DFT results

## SrCaN4 (space group C2)
r²SCAN results
elastic modulus c44: 49.3 GPa
elastic modulus c55: 41.2 GPa
elastic modulus c66: 32.5 GPa
elastic modulus c15: -22.2 GPa
elastic modulus c25: 13.2 GPa
elastic modulus c35: -1.9 GPa